The 193Ir Mössbauer resonance in Ni2IrB (space group Cmcm, No. 63) was studied in r2SCAN, where its quadrupole splitting (Ir) equals 1.20 mm/s, its field gradient Vzz (Ir) equals 7.76 ×10²¹ V/m² and its field gradient's asymmetry (Ir) equals 0.16.

The 193Ir Mössbauer resonance in Ca8Ir2Cu (space group Cm, No. 8) was studied in r2SCAN, where its quadrupole splitting (Ir) equals -1.58 mm/s, its field gradient Vzz (Ir) equals -10.2 ×10²¹ V/m² and its field gradient's asymmetry (Ir) equals 0.13.

Within r2SCAN, the 197Au Mössbauer resonance in LaAuAs (space group P3m1, No. 156) is found to have a quadrupole splitting (Au) of 0.57 mm/s, a field gradient Vzz (Au) of 5.36 ×10²¹ V/m² and a field gradient's asymmetry (Au) of 0.00.

Within r2SCAN, the 193Ir Mössbauer spectrum of SrNiIr2Ga4 (space group R-3m) is found to have a quadrupole splitting (Ir) of 0.28 mm/s, a field gradient Vzz (Ir) of 1.84 ×10²¹ V/m² and a field gradient's asymmetry (Ir) of 0.00.

Within r2SCAN, the 197Au Mössbauer resonance in Sr2CuAu (space group P21/m, No. 11) is found to have a quadrupole splitting (Au) of 1.74 mm/s, a field gradient Vzz (Au) of 15.1 ×10²¹ V/m² and a field gradient's asymmetry (Au) of 0.74.

Within r2SCAN, the 197Au Mössbauer resonance in ZrRhAu2 (space group I4/mmm, No. 139) is found to have a quadrupole splitting (Au) of -0.74 mm/s, a field gradient Vzz (Au) of -6.98 ×10²¹ V/m² and a field gradient's asymmetry (Au) of 0.00.

The 197Au Mössbauer resonance in Ca2Au4Zn5 (space group Fmmm, No. 69) was studied in r2SCAN, where its quadrupole splitting (Au) equals -1.55 mm/s, its field gradient Vzz (Au) equals -14.6 ×10²¹ V/m² and its field gradient's asymmetry (Au) equals 0.19.

The 197Au Mössbauer spectrum of Sr8Pd5Au (space group I-4) was studied in r2SCAN, where its quadrupole splitting (Au) equals -1.00 mm/s, its field gradient Vzz (Au) equals -9.46 ×10²¹ V/m² and its field gradient's asymmetry (Au) equals 0.00.

The 193Ir Mössbauer resonance in Y2FeIrO7 (space group Imma, No. 74) was studied in r2SCAN, where its quadrupole splitting (Ir) equals 2.50 mm/s, its field gradient Vzz (Ir) equals 15.2 ×10²¹ V/m² and its field gradient's asymmetry (Ir) equals 0.64.

Within r2SCAN, the 193Ir Mössbauer resonance in FeTiIrO6 (space group P-31c, No. 163) is found to have a quadrupole splitting (Ir) of 1.25 mm/s, a field gradient Vzz (Ir) of 8.09 ×10²¹ V/m² and a field gradient's asymmetry (Ir) of 0.00.

The 197Au Mössbauer resonance in Y2PtAu (space group P21/m, No. 11) was studied in r2SCAN, where its quadrupole splitting (Au) equals 1.91 mm/s, its field gradient Vzz (Au) equals 16.3 ×10²¹ V/m² and its field gradient's asymmetry (Au) equals 0.82.

Within r2SCAN, the 193Ir Mössbauer resonance in Ru4IrGa5 (space group P4/mmm, No. 123) is found to have a quadrupole splitting (Ir) of -0.79 mm/s, a field gradient Vzz (Ir) of -5.14 ×10²¹ V/m² and a field gradient's asymmetry (Ir) of 0.00.

Within r2SCAN, the 197Au Mössbauer spectrum of LaPdCuAu (space group R3m) is found to have a quadrupole splitting (Au) of 2.14 mm/s, a field gradient Vzz (Au) of 20.1 ×10²¹ V/m² and a field gradient's asymmetry (Au) of 0.00.

The 197Au Mössbauer resonance in La2Pd3AuP4 (space group P-4m2, No. 115) was studied in r2SCAN, where its quadrupole splitting (Au) equals -0.04 mm/s, its field gradient Vzz (Au) equals -0.41 ×10²¹ V/m² and its field gradient's asymmetry (Au) equals 0.00.

The 197Au Mössbauer resonance in Sc2PtAu (space group P4/mmm, No. 123) was studied in r2SCAN, where its quadrupole splitting (Au) equals 0.04 mm/s, its field gradient Vzz (Au) equals 0.36 ×10²¹ V/m² and its field gradient's asymmetry (Au) equals 0.00.

Within r2SCAN, the 197Au Mössbauer resonance in Pt2AuSi4 (space group R-3m, No. 166) is found to have a quadrupole splitting (Au) of -2.45 mm/s, a field gradient Vzz (Au) of -23.1 ×10²¹ V/m² and a field gradient's asymmetry (Au) of 0.00.

The 193Ir Mössbauer resonance in Ni2IrTe6 (space group P-31m, No. 162) was studied in r²SCAN+rVV10, where its quadrupole splitting (Ir) equals 1.35 mm/s, its field gradient Vzz (Ir) equals 8.75 ×10²¹ V/m² and its field gradient's asymmetry (Ir) equals 0.00.

Within r2SCAN, the 197Au Mössbauer spectrum of AuNbS2 (space group P63/mmc) is found to have a quadrupole splitting (Au) of -4.31 mm/s, a field gradient Vzz (Au) of -40.7 ×10²¹ V/m² and a field gradient's asymmetry (Au) of 0.00.

The 197Au Mössbauer resonance in BaMgAuSn2 (space group I-4m2, No. 119) was studied in r2SCAN, where its quadrupole splitting (Au) equals -0.51 mm/s, its field gradient Vzz (Au) equals -4.81 ×10²¹ V/m² and its field gradient's asymmetry (Au) equals 0.00.

The 197Au Mössbauer resonance in Pd9AuTe2 (space group P4/mmm, No. 123) was studied in r2SCAN, where its quadrupole splitting (Au) equals 0.62 mm/s, its field gradient Vzz (Au) equals 5.80 ×10²¹ V/m² and its field gradient's asymmetry (Au) equals 0.00.

Within r2SCAN, the 197Au Mössbauer resonance in HfZr2IrAu2Al3 (space group Amm2, No. 38) is found to have a quadrupole splitting (Au) of -1.07 mm/s, a field gradient Vzz (Au) of -9.94 ×10²¹ V/m² and a field gradient's asymmetry (Au) of 0.28.

The 197Au Mössbauer resonance in YAuSnS3 (space group Pnma, No. 62) was studied in r2SCAN, where its quadrupole splitting (Au) equals -5.17 mm/s, its field gradient Vzz (Au) equals -48.7 ×10²¹ V/m² and its field gradient's asymmetry (Au) equals 0.01.

Within r2SCAN, the 197Au Mössbauer resonance in Cs5Au2 (space group C2/c, No. 15) is found to have a quadrupole splitting (Au) of 0.20 mm/s, a field gradient Vzz (Au) of 1.71 ×10²¹ V/m² and a field gradient's asymmetry (Au) of 0.80.

The 193Ir Mössbauer resonance in BaIrSb2 (space group Cmcm, No. 63) was studied in r²SCAN+rVV10, where its quadrupole splitting (Ir) equals -1.07 mm/s, its field gradient Vzz (Ir) equals -6.56 ×10²¹ V/m² and its field gradient's asymmetry (Ir) equals 0.59.

Within r2SCAN, the 193Ir Mössbauer resonance in Zr2IrZn16 (space group R3m, No. 160) is found to have a quadrupole splitting (Ir) of -0.77 mm/s, a field gradient Vzz (Ir) of -4.97 ×10²¹ V/m² and a field gradient's asymmetry (Ir) of 0.00.

The 193Ir Mössbauer resonance in Sr3Fe2IrO9 (space group C2/m, No. 12) was studied in r2SCAN, where its quadrupole splitting (Ir) equals 0.78 mm/s, its field gradient Vzz (Ir) equals 4.77 ×10²¹ V/m² and its field gradient's asymmetry (Ir) equals 0.64.

The 193Ir Mössbauer resonance in HfFeIrIn (space group F-43m, No. 216) was studied in r2SCAN, where its quadrupole splitting (Ir) equals 0.01 mm/s, its field gradient Vzz (Ir) equals 0.053 ×10²¹ V/m² and its field gradient's asymmetry (Ir) equals 0.00.

The 197Au Mössbauer resonance in NiAu2Zn2 (space group C2/m, No. 12) was studied in r2SCAN, where its quadrupole splitting (Au) equals -0.67 mm/s, its field gradient Vzz (Au) equals -6.32 ×10²¹ V/m² and its field gradient's asymmetry (Au) equals 0.18.

Within r2SCAN, the 197Au Mössbauer resonance in YRhAgAu (space group Pmmm, No. 47) is found to have a quadrupole splitting (Au) of 1.79 mm/s, a field gradient Vzz (Au) of 15.5 ×10²¹ V/m² and a field gradient's asymmetry (Au) of 0.75.

Within r2SCAN, the 193Ir Mössbauer spectrum of Y2IrPtAl4 (space group Amm2) is found to have a quadrupole splitting (Ir) of -0.72 mm/s, a field gradient Vzz (Ir) of -4.49 ×10²¹ V/m² and a field gradient's asymmetry (Ir) of 0.52.

The 193Ir Mössbauer spectrum of HfZr2NiIr2Al3 (space group Amm2) was studied in r2SCAN, where its quadrupole splitting (Ir) equals 6.69 mm/s, its field gradient Vzz (Ir) equals 43.3 ×10²¹ V/m² and its field gradient's asymmetry (Ir) equals 0.04.

The 193Ir Mössbauer resonance in IrBr2Cl (space group C2/m, No. 12) was studied in r²SCAN+rVV10, where its quadrupole splitting (Ir) equals 0.52 mm/s, its field gradient Vzz (Ir) equals 3.35 ×10²¹ V/m² and its field gradient's asymmetry (Ir) equals 0.19.